Calculated properties

formula & space group & functional & result \\
\hline
intermetallic Ba3Pd4In2 & C2/m, no. 12 & r2SCAN & plasma energy 3.21 eV; square root of the mean-square Fermi velocity 4.89 ×10⁵ m/s; λ × ρ0 24.9 ×10⁻¹⁶ Ω m²; smallest intraband plasma frequency 1.98 eV; maximum plasma frequency 4.18 eV; figure of merit ρλ along the optimal transport axis 16.2 ×10⁻¹⁶ Ω m² \\
BaPd2SbP & I4/mmm, no. 139 & r2SCAN & plasma energy 3.95 eV; square root of the mean-square Fermi velocity 6.15 ×10⁵ m/s; λ × ρ0 20.5 ×10⁻¹⁶ Ω m²; smallest intraband plasma frequency 1.59 eV; maximum plasma frequency 4.71 eV; figure of merit ρλ along the optimal transport axis 14.7 ×10⁻¹⁶ Ω m² \\
V3Ru & Cmcm & r2SCAN & plasma energy 4.87 eV; square root of the mean-square Fermi velocity 4.90 ×10⁵ m/s; λ × ρ0 11.1 ×10⁻¹⁶ Ω m²; smallest intraband plasma frequency 4.38 eV; maximum plasma frequency 5.13 eV; figure of merit ρλ along the optimal transport axis 10.0 ×10⁻¹⁶ Ω m² \\
intermetallic Sr3Ca2Al5Sn & P-6m2, no. 187 & r2SCAN & plasma energy 2.66 eV; square root of the mean-square Fermi velocity 4.53 ×10⁵ m/s; λ × ρ0 33.4 ×10⁻¹⁶ Ω m²; smallest intraband plasma frequency 2.60 eV; maximum plasma frequency 2.77 eV; figure of merit ρλ along the optimal transport axis 33.2 ×10⁻¹⁶ Ω m² \\
Y5In2Ge2 & Cmce & r2SCAN & plasma energy 2.18 eV; square root of the mean-square Fermi velocity 2.68 ×10⁵ m/s; λ × ρ0 31.2 ×10⁻¹⁶ Ω m²; smallest intraband plasma frequency 1.85 eV; maximum plasma frequency 2.50 eV; figure of merit ρλ along the optimal transport axis 26.8 ×10⁻¹⁶ Ω m² \\
cesium strontium manganese iodide CsSrMn2I8 & P-3, no. 147 & r2SCAN+U+rVV10 & plasma energy 0.77 eV; square root of the mean-square Fermi velocity 1.23 ×10⁵ m/s; λ × ρ0 112 ×10⁻¹⁶ Ω m²; smallest intraband plasma frequency 0.44 eV; maximum plasma frequency 0.89 eV; figure of merit ρλ along the optimal transport axis 85.3 ×10⁻¹⁶ Ω m² \\
Ag3ZnGa & C2/m & r2SCAN & plasma energy 5.93 eV; square root of the mean-square Fermi velocity 9.23 ×10⁵ m/s; λ × ρ0 13.7 ×10⁻¹⁶ Ω m²; smallest intraband plasma frequency 5.57 eV; maximum plasma frequency 6.50 eV; figure of merit ρλ along the optimal transport axis 11.6 ×10⁻¹⁶ Ω m² \\
La2Pt9Al & Cmmm & r2SCAN & plasma energy 3.47 eV; square root of the mean-square Fermi velocity 4.22 ×10⁵ m/s; λ × ρ0 18.3 ×10⁻¹⁶ Ω m²; smallest intraband plasma frequency 3.30 eV; maximum plasma frequency 3.67 eV; figure of merit ρλ along the optimal transport axis 16.8 ×10⁻¹⁶ Ω m² \\
neodymium palladium silicide NdPd2Si & Pnma, no. 62 & r2SCAN & plasma energy 2.35 eV; square root of the mean-square Fermi velocity 3.11 ×10⁵ m/s; λ × ρ0 29.7 ×10⁻¹⁶ Ω m²; smallest intraband plasma frequency 1.68 eV; maximum plasma frequency 2.65 eV; figure of merit ρλ along the optimal transport axis 23.4 ×10⁻¹⁶ Ω m² \\
intermetallic Pd4Pt2Au3 & C2/m, no. 12 & r2SCAN & plasma energy 4.61 eV; square root of the mean-square Fermi velocity 3.69 ×10⁵ m/s; λ × ρ0 10.8 ×10⁻¹⁶ Ω m²; smallest intraband plasma frequency 3.92 eV; maximum plasma frequency 4.97 eV; figure of merit ρλ along the optimal transport axis 9.38 ×10⁻¹⁶ Ω m² \\
intermetallic MgIn2 & Cmcm, no. 63 & r2SCAN & plasma energy 8.55 eV; square root of the mean-square Fermi velocity 13.0 ×10⁵ m/s; λ × ρ0 9.28 ×10⁻¹⁶ Ω m²; smallest intraband plasma frequency 8.13 eV; maximum plasma frequency 8.76 eV; figure of merit ρλ along the optimal transport axis 8.92 ×10⁻¹⁶ Ω m² \\
intermetallic CaRhSn2 & Cmcm, no. 63 & r2SCAN & plasma energy 4.14 eV; square root of the mean-square Fermi velocity 6.46 ×10⁵ m/s; λ × ρ0 19.6 ×10⁻¹⁶ Ω m²; smallest intraband plasma frequency 3.63 eV; maximum plasma frequency 4.82 eV; figure of merit ρλ along the optimal transport axis 14.9 ×10⁻¹⁶ Ω m² \\
ScZrAu & Pnma & r2SCAN & plasma energy 1.06 eV; square root of the mean-square Fermi velocity 1.80 ×10⁵ m/s; λ × ρ0 92.5 ×10⁻¹⁶ Ω m²; smallest intraband plasma frequency 0.89 eV; maximum plasma frequency 1.15 eV; figure of merit ρλ along the optimal transport axis 81.7 ×10⁻¹⁶ Ω m² \\
intermetallic ErPt3 & Pm-3m, no. 221 & r2SCAN & plasma energy 5.03 eV; square root of the mean-square Fermi velocity 4.66 ×10⁵ m/s; λ × ρ0 10.6 ×10⁻¹⁶ Ω m² \\
intermetallic TiNiZn3 & Pm-3m, no. 221 & r2SCAN & plasma energy 2.84 eV; square root of the mean-square Fermi velocity 3.27 ×10⁵ m/s; λ × ρ0 21.0 ×10⁻¹⁶ Ω m² \\
intermetallic Ca5Pd2Bi & I4/mcm, no. 140 & r2SCAN & plasma energy 2.28 eV; square root of the mean-square Fermi velocity 3.48 ×10⁵ m/s; λ × ρ0 34.4 ×10⁻¹⁶ Ω m²; smallest intraband plasma frequency 1.85 eV; maximum plasma frequency 2.46 eV; figure of merit ρλ along the optimal transport axis 29.7 ×10⁻¹⁶ Ω m² \\
strontium cobalt gallium silicide Sr2Co4GaSi3 & P4mm, no. 99 & r2SCAN & plasma energy 3.17 eV; square root of the mean-square Fermi velocity 4.20 ×10⁵ m/s; λ × ρ0 21.9 ×10⁻¹⁶ Ω m²; smallest intraband plasma frequency 3.01 eV; maximum plasma frequency 3.48 eV; figure of merit ρλ along the optimal transport axis 20.5 ×10⁻¹⁶ Ω m² \\
intermetallic Ba2Pt4CuIn3 & P-4m2, no. 115 & r2SCAN & plasma energy 4.18 eV; square root of the mean-square Fermi velocity 5.69 ×10⁵ m/s; λ × ρ0 17.0 ×10⁻¹⁶ Ω m²; smallest intraband plasma frequency 2.86 eV; maximum plasma frequency 4.71 eV; figure of merit ρλ along the optimal transport axis 13.7 ×10⁻¹⁶ Ω m² \\
Ca2Co2RhIr2B4 & Fmmm, no. 69 & r2SCAN & plasma energy 3.10 eV; square root of the mean-square Fermi velocity 3.41 ×10⁵ m/s; λ × ρ0 19.5 ×10⁻¹⁶ Ω m²; smallest intraband plasma frequency 2.81 eV; maximum plasma frequency 3.35 eV; figure of merit ρλ along the optimal transport axis 18.5 ×10⁻¹⁶ Ω m² \\
barium strontium iridium nitride BaSrIr2N2 & P-4m2, no. 115 & r2SCAN & plasma energy 5.30 eV; square root of the mean-square Fermi velocity 8.18 ×10⁵ m/s; λ × ρ0 15.2 ×10⁻¹⁶ Ω m²; smallest intraband plasma frequency 1.73 eV; maximum plasma frequency 6.37 eV; figure of merit ρλ along the optimal transport axis 10.8 ×10⁻¹⁶ Ω m² \\
intermetallic Ti2Al & Pnma, no. 62 & r2SCAN & plasma energy 1.78 eV; square root of the mean-square Fermi velocity 2.01 ×10⁵ m/s; λ × ρ0 32.1 ×10⁻¹⁶ Ω m²; smallest intraband plasma frequency 1.41 eV; maximum plasma frequency 2.01 eV; figure of merit ρλ along the optimal transport axis 27.2 ×10⁻¹⁶ Ω m² \\
intermetallic Y8RuZn2 & C2/m, no. 12 & r2SCAN & plasma energy 1.85 eV; square root of the mean-square Fermi velocity 2.58 ×10⁵ m/s; λ × ρ0 39.3 ×10⁻¹⁶ Ω m²; smallest intraband plasma frequency 1.74 eV; maximum plasma frequency 2.03 eV; figure of merit ρλ along the optimal transport axis 34.3 ×10⁻¹⁶ Ω m² \\
calcium magnesium nickel boride CaMgNi3B & P6/mmm, no. 191 & r2SCAN & plasma energy 3.95 eV; square root of the mean-square Fermi velocity 4.44 ×10⁵ m/s; λ × ρ0 15.8 ×10⁻¹⁶ Ω m²; smallest intraband plasma frequency 3.26 eV; maximum plasma frequency 5.05 eV; figure of merit ρλ along the optimal transport axis 10.5 ×10⁻¹⁶ Ω m² \\
barium yttrium platinum oxide Ba3YPt2O9 & P-3m1, no. 164 & r2SCAN & plasma energy 1.12 eV; square root of the mean-square Fermi velocity 1.08 ×10⁵ m/s; λ × ρ0 46.1 ×10⁻¹⁶ Ω m²; smallest intraband plasma frequency 1.02 eV; maximum plasma frequency 1.17 eV; figure of merit ρλ along the optimal transport axis 43.7 ×10⁻¹⁶ Ω m² \\